monoclinic ScBaTe$_{3}$ (space group C2/m) by GGA-PBEsol -> reciprocal of the direction-averaged inverse hole effective mass 0.935 m₀, modulus of rigidity (Hill average) 12.74 GPa, modulus of elasticity (Hill average) 33.16 GPa, polycrystalline Poisson's ratio ν (Hill average) 0.302, longitudinal sound velocity v$_{l}$ (polycrystalline) 2.901 km s⁻¹, polycrystalline transverse sound velocity 1.545 km s⁻¹
rhombohedral RhFeF$_{6}$ (space group R-3) by BLYP (remark: doubtful) -> reciprocal of the direction-averaged inverse hole effective mass 4.118 m₀
monoclinic PtSnHfSe$_{6}$ (space group Cm) by r2SCAN+D3(BJ) -> reciprocal of the direction-averaged inverse hole effective mass 0.536 m₀
SrPbHf2S5O (space group Imm2) by r²SCAN -> reciprocal of the direction-averaged inverse hole effective mass 1.272 m₀, highest phonon frequency at q = 0 for the cell used in the calculation 593.7 1/cm
monoclinic Cs$_{4}$SiGeS$_{6}$ (space group Cm) by GGA-PBEsol (remark: doubtful) -> reciprocal of the direction-averaged inverse hole effective mass 1.817 m₀
tetragonal Al$_{2}$CuAsSe$_{2}$ (space group I-4m2) by DFT-LDA -> reciprocal of the direction-averaged inverse hole effective mass 0.335 m₀, modulus of rigidity (Hill average) 31.60 GPa, modulus of elasticity (Hill average) 83.55 GPa, C$_{11}$ 132.3 GPa, C$_{12}$ 40.40 GPa
cubic NbAu$_{3}$Se$_{4}$ (space group P-43m) by DFT-LDA -> reciprocal of the direction-averaged inverse hole effective mass 0.443 m₀
orthorhombic ScNbO$_{4}$ (scandium niobate) (space group Pnc2) by TPSS (remark: doubtful) -> reciprocal of the direction-averaged inverse hole effective mass 2.892 m₀
AlGa3Se4F4 (space group P3m1) by rVV10 -> reciprocal of the direction-averaged inverse hole effective mass 0.503 m₀, modulus of rigidity (Hill average) 17.32 GPa, modulus of elasticity (Hill average) 44.22 GPa, C$_{11}$ 80.39 GPa, C$_{12}$ 27.01 GPa
monoclinic Sn$_{2}$Tl$_{2}$S$_{3}$ (space group C2/m) by mBEEF -> reciprocal of the direction-averaged inverse hole effective mass 0.194 m₀
KCs4CuO2Se (space group P4/mmm) by GGA-PBEsol (remark: doubtful) -> reciprocal of the direction-averaged inverse hole effective mass 1.951 m₀
RbAgTe (space group P-6m2) by GGA-PBEsol -> reciprocal of the direction-averaged inverse hole effective mass 0.223 m₀, modulus of rigidity (Hill average) 14.79 GPa, modulus of elasticity (Hill average) 37.56 GPa, C$_{11}$ 73.59 GPa, C$_{12}$ 35.43 GPa
tetragonal HfMgBaSe$_{4}$ (space group P4/nbm) by GGA-PBEsol -> reciprocal of the direction-averaged inverse hole effective mass 0.845 m₀, modulus of rigidity (Hill average) 12.11 GPa, modulus of elasticity (Hill average) 31.38 GPa, C$_{11}$ 48.95 GPa, C$_{12}$ 8.94 GPa
monoclinic Sn$_{2}$BaTl$_{2}$Te$_{4}$ (space group C2/m) by r²SCAN -> reciprocal of the direction-averaged inverse hole effective mass 0.208 m₀
tetragonal Sn$_{2}$CdMgP$_{4}$ (space group I-4) by r2SCAN+SOC -> reciprocal of the direction-averaged inverse hole effective mass 0.261 m₀
ZnPb2HgS4 (space group P-42m) by PBEsol+U -> reciprocal of the direction-averaged inverse hole effective mass 0.650 m₀
monoclinic BaSiSe$_{3}$ (space group C2/m) by GGA-PBEsol (remark: doubtful) -> reciprocal of the direction-averaged inverse hole effective mass 0.760 m₀
tetragonal CdPb$_{4}$S$_{3}$Se$_{2}$ (space group I4mm) by optB88-vdW (remark: doubtful: the gap is so narrow that the bands may be inverted) -> reciprocal of the direction-averaged inverse hole effective mass 0.248 m₀
monoclinic SnIrS (space group P2$_{1}$/c) by GGA-PBEsol (remark: doubtful) -> reciprocal of the direction-averaged inverse hole effective mass 0.360 m₀
SnHf2S2Se4 (space group C2) by mTASK -> reciprocal of the direction-averaged inverse hole effective mass 0.738 m₀
orthorhombic MoScN$_{3}$ (space group Pmc2$_{1}$) by r²SCAN -> reciprocal of the direction-averaged inverse hole effective mass 1.124 m₀
rhombohedral MoWO$_{6}$ (space group R3m) by MS2 (remark: doubtful) -> reciprocal of the direction-averaged inverse hole effective mass 1.700 m₀
hexagonal MgGeO$_{2}$ (space group P6$_{3}$mc) by MVS -> reciprocal of the direction-averaged inverse hole effective mass 1.074 m₀
tetragonal Zr$_{3}$Pb$_{4}$O$_{10}$ (space group I4/mmm) by r²SCAN -> reciprocal of the direction-averaged inverse hole effective mass 0.632 m₀